Simulation summary

1. monoclinic ReSSe5W2 (Cm), ε_biax = -3% in the (001) plane: r2SCAN+rVV10 mean density of states in a window of roughly ±0.2 eV centred on EF 0.328 states/eV per atom
2. tetragonal N2NbTi (P4/mmm), ε_biax = +1.6% in the (001) plane: DFT-HSE06 mean density of states in a window of roughly ±0.2 eV centred on EF 0.344 states/eV per atom, Fermi-surface average of vF 10.61 10⁵ m/s, average of the two in-plane principal stresses (tension taken as positive) 11.00 GPa
3. Fe2Si (P-3m1), +1.6% uniaxial strain along [0001]: DFT-PBEsol mean density of states in a window of roughly ±0.2 eV centred on EF 0.605 states/eV per atom, degree of spin polarisation around EF 49.93 %, maximum spin magnetic moment on a single atom 2.533 Bohr magnetons, magnetocrystalline anisotropy energy (positive for an easy axis) -0.034 meV per atom, magnetocrystalline anisotropy energy density (positive for an easy axis) -0.513 MJ/m³, local orbital moment on the most magnetic species 0.015 Bohr magnetons
4. cubic AsMgNi (F-43m), same cell size and shape as NiZnAs: DFT-r2SCAN mean density of states in a window of roughly ±0.2 eV centred on EF 0.480 states/eV per atom, Fermi-surface average of vF 6.228 10⁵ m/s, G_Hill 52.21 GPa, E_Hill 138.9 GPa, elastic stiffness constant C11 203.1 GPa, elastic stiffness constant C12 103.0 GPa
5. hexagonal ordered Mg0.875Zn0.125 (P-6m2), +0.5% [1-100] uniaxial strain: DFT (LDA) (remark: doubtful) mean density of states in a window of roughly ±0.2 eV centred on EF 0.296 states/eV per atom
6. cubic IrMo6Rh (Pm-3): AM05 mean density of states in a window of roughly ±0.2 eV centred on EF 1.212 states/eV per atom
7. cubic IrSi2 (Fm-3m), same cell size and shape as CoSi2: PBEsol+SOC mean density of states in a window of roughly ±0.2 eV centred on EF 0.246 states/eV per atom, Fermi-surface average of vF 10.26 10⁵ m/s
8. Ca2MgZnN (P4/mmm): DFT-HSE06 mean density of states in a window of roughly ±0.2 eV centred on EF 0.448 states/eV per atom, G_Hill 37.93 GPa, E_Hill 92.45 GPa, elastic stiffness constant C11 97.25 GPa, elastic stiffness constant C12 25.59 GPa, elastic stiffness constant C13 35.28 GPa
9. tetragonal Co4Ru5 (I4/mmm), under uniaxial strain of +2% in the [110] direction, other dimensions fixed: DFT (LDA) mean density of states in a window of roughly ±0.2 eV centred on EF 1.282 states/eV per atom
10. cubic PY (Fm-3m): PBEsol+SOC mean density of states in a window of roughly ±0.2 eV centred on EF 0.116 states/eV per atom
11. monoclinic AgCl4 (C2/m): PBEsol+D3 (remark: doubtful) mean density of states in a window of roughly ±0.2 eV centred on EF 0.594 states/eV per atom
12. rhombohedral Se2Ta (R-3m), ε_biax = -0.8% in the (0001) plane: rev-vdW-DF2 mean density of states in a window of roughly ±0.2 eV centred on EF 0.535 states/eV per atom, Fermi-surface average of vF 5.178 10⁵ m/s, energy difference ΔE with respect to the unstrained lattice 1.324 meV per atom, average of the two in-plane principal stresses (tension taken as positive) -1.138 GPa
13. monoclinic NiSbSe4 (C2/m), at a pressure of 0.5 GPa: DFT-HSE06 mean density of states in a window of roughly ±0.2 eV centred on EF 0.464 states/eV per atom
14. tetragonal Co4Ga2MgV (P4/mmm): PBEsol+SOC mean density of states in a window of roughly ±0.2 eV centred on EF 0.797 states/eV per atom, maximum spin magnetic moment on a single atom 0.269 Bohr magnetons, magnitude of the largest atomic orbital magnetic moment 0.005 Bohr magnetons
15. Ni5AgSe (P4/mmm): SG4 mean density of states in a window of roughly ±0.2 eV centred on EF 0.935 states/eV per atom
16. rhombohedral AgPt (R-3m), ε_biax = -0.5% in the (0001) plane: MS1 mean density of states in a window of roughly ±0.2 eV centred on EF 0.692 states/eV per atom, Fermi-surface average of vF 5.206 10⁵ m/s, energy difference ΔE with respect to the unstrained lattice 0.876 meV per atom, average of the two in-plane principal stresses (tension taken as positive) -1.877 GPa
17. ZrVCu2Ga4 (P4mm), +1.5% uniaxial strain along [100]: DFT-r2SCAN mean density of states in a window of roughly ±0.2 eV centred on EF 0.506 states/eV per atom, energy difference ΔE with respect to the unstrained lattice 1.603 meV per atom, uniaxial tensile stress (negative in compression) 2.258 GPa
18. tetragonal BiErZr (P4/nmm), at a pressure of 1.5 GPa: r2SCAN+SOC (remark: doubtful) mean density of states in a window of roughly ±0.2 eV centred on EF 1.425 states/eV per atom
19. cubic AsCoFe (F-43m): MS-B86bl mean density of states in a window of roughly ±0.2 eV centred on EF 1.165 states/eV per atom, Fermi-surface average of vF 2.501 10⁵ m/s, degree of spin polarisation around EF -62.34 %, maximum spin magnetic moment on a single atom 1.587 Bohr magnetons
20. tetragonal CaPtRhSi2 (I-4m2): DFT (LDA) mean density of states in a window of roughly ±0.2 eV centred on EF 0.450 states/eV per atom
21. trigonal CNb2 (P-3m1), ε_biax = +2% in the (11-20) plane: DFT-r2SCAN mean density of states in a window of roughly ±0.2 eV centred on EF 0.311 states/eV per atom, Fermi-surface average of vF 3.251 10⁵ m/s, energy difference ΔE with respect to the unstrained lattice 15.98 meV per atom, average of the two in-plane principal stresses (tension taken as positive) 8.767 GPa
22. monoclinic GeNi (C2/m), ε_biax = +1.5% in the (001) plane: DFT-HSE06 mean density of states in a window of roughly ±0.2 eV centred on EF 0.246 states/eV per atom, energy difference ΔE with respect to the unstrained lattice 5.047 meV per atom, average of the two in-plane principal stresses (tension taken as positive) 4.086 GPa
23. Ti4PbSn (P-6m2): DFT-r2SCAN mean density of states in a window of roughly ±0.2 eV centred on EF 0.550 states/eV per atom
24. tetragonal AsPbPd5 (P4/mmm): DFT-r2SCAN mean density of states in a window of roughly ±0.2 eV centred on EF 0.444 states/eV per atom
25. tetragonal Fe5Mn2Ti (I4/mmm), ε_biax = +3% in the (001) plane: DFT-PBEsol (remark: doubtful: it relaxed to a cell whose proportions differ from the given one's by over 8%) mean density of states in a window of roughly ±0.2 eV centred on EF 1.218 states/eV per atom, degree of spin polarisation around EF -18.26 %, maximum spin magnetic moment on a single atom 1.639 Bohr magnetons, energy difference ΔE with respect to the unstrained lattice 20.80 meV per atom, average of the two in-plane principal stresses (tension taken as positive) 9.194 GPa
26. VPt4Si5 (P3m1): r2SCAN+SOC mean density of states in a window of roughly ±0.2 eV centred on EF 0.342 states/eV per atom
27. TaCo4Au (F-43m): DFT (LDA) mean density of states in a window of roughly ±0.2 eV centred on EF 1.444 states/eV per atom, degree of spin polarisation around EF -57.08 %, maximum spin magnetic moment on a single atom 0.643 Bohr magnetons
28. orthorhombic IrTi3 (Immm): r2SCAN+D3(BJ)-ATM mean density of states in a window of roughly ±0.2 eV centred on EF 0.974 states/eV per atom, Fermi-surface average of vF 2.941 10⁵ m/s, relative energy vs. the Pm-3n polymorph -1.78 meV per atom
29. Y5PAs4 (Immm), +2.4% biaxial strain in the (001) plane: OFR2 mean density of states in a window of roughly ±0.2 eV centred on EF 0.087 states/eV per atom
30. monoclinic GeTe3Tl (P2_1/m), at a pressure of 1.5 GPa: DFT-PBEsol (remark: doubtful: the cells may differ in a second way, such as a distortion that only some of them made, so their differences needn't come from the stated change) mean density of states in a window of roughly ±0.2 eV centred on EF 0.375 states/eV per atom
31. tetragonal CoRu8 (I4/mmm): DFT-r2SCAN mean density of states in a window of roughly ±0.2 eV centred on EF 1.059 states/eV per atom, degree of spin polarisation around EF -9.80 %, maximum spin magnetic moment on a single atom 1.968 Bohr magnetons
32. Hf3GeO (Cmcm), -1.2% uniaxial strain along [100]: DFT-r2SCAN (remark: doubtful: the k-mesh, or the interpolation on it, may be too coarse) mean density of states in a window of roughly ±0.2 eV centred on EF 0.267 states/eV per atom